Computed values

r2SCAN+rVV10 predicts that AlZnAg2Se4 (I-4, tetragonal) has a shear modulus of 12.8 GPa, a Young's modulus of 35.8 GPa, a Poisson ratio of 0.40, a density of 5.38 g/cm³, a hydrostatic bulk modulus of 60.8 GPa and a universal anisotropy index of 1.3.

r²SCAN gives YLa3O6 (Ia-3, cubic) a shear modulus of 45.9 GPa, a Young's modulus of 123 GPa, a Poisson ratio of 0.33, a density of 5.70 g/cm³, a hydrostatic bulk modulus of 123 GPa and a universal anisotropy index of 0.09.

r²SCAN gives FeCo4Al3 (P4/mmm) a shear modulus of 127 GPa, a Young's modulus of 313 GPa, a Poisson ratio of 0.23, a density of 6.79 g/cm³, a hydrostatic bulk modulus of 192 GPa and a universal anisotropy index of 0.38.

r²SCAN gives Sr3Pd7Cu2 (R-3m) a shear modulus of 37.9 GPa, a Young's modulus of 101 GPa, a Poisson ratio of 0.33, a density of 8.35 g/cm³, a hydrostatic bulk modulus of 99.9 GPa and a universal anisotropy index of 0.35.

r2SCAN+rVV10 gives C8H18Cd2Cl4N2O6 (P2_1/c, monoclinic) a shear modulus of 9.7 GPa, a Young's modulus of 25.6 GPa, a Poisson ratio of 0.33, a density of 2.42 g/cm³, a hydrostatic bulk modulus of 22.0 GPa and a universal anisotropy index of 3.7.

r²SCAN predicts that AuLa2Si (Amm2, orthorhombic) has a shear modulus of 27.6 GPa, a Young's modulus of 72.5 GPa, a Poisson ratio of 0.31, a density of 7.64 g/cm³, a hydrostatic bulk modulus of 63.8 GPa and a universal anisotropy index of 0.51.

r²SCAN predicts that Ru2LaCaGe2 (P4mm, tetragonal) has a shear modulus of 43.3 GPa, a Young's modulus of 109 GPa, a Poisson ratio of 0.26, a density of 6.81 g/cm³, a hydrostatic bulk modulus of 70.1 GPa and a universal anisotropy index of 1.1.

r2SCAN+rVV10 predicts that Cd2HgSe3 (Cc, monoclinic) has a shear modulus of 13.8 GPa, a Young's modulus of 38.1 GPa, a Poisson ratio of 0.38, a density of 6.41 g/cm³, a hydrostatic bulk modulus of 53.8 GPa and a universal anisotropy index of 1.4.

r2SCAN+rVV10 gives 1T-NbSe2 (P-3m1) a shear modulus of 29.7 GPa, a Young's modulus of 72.7 GPa, a Poisson ratio of 0.22, a density of 6.30 g/cm³, a hydrostatic bulk modulus of 38.1 GPa and a universal anisotropy index of 2.6. Experimentally, NbSe2 (P63/mmc) has a density of 6.3 g/cm³ and a bulk modulus of 41 GPa.

r²SCAN predicts that α-MnS (Fm-3m, cubic) has a shear modulus of 47.7 GPa, a Young's modulus of 120 GPa, a Poisson ratio of 0.26, a density of 4.19 g/cm³, a hydrostatic bulk modulus of 83.9 GPa and a universal anisotropy index of 0.00. As measured, it has a density of 4 g/cm³ (α, cubic, 298 K) and a bulk modulus of 72 GPa.

r2SCAN+rVV10 gives Bi3SbAs4 (Pm-3m, cubic) a shear modulus of 43.9 GPa, a Young's modulus of 110 GPa, a Poisson ratio of 0.25, a density of 8.39 g/cm³, a hydrostatic bulk modulus of 72.7 GPa and a universal anisotropy index of 2.0.

r²SCAN gives W3Ta (P4/mmm, tetragonal) a shear modulus of 131 GPa, a Young's modulus of 342 GPa, a Poisson ratio of 0.30, a density of 18.6 g/cm³, a hydrostatic bulk modulus of 292 GPa and a universal anisotropy index of 0.09.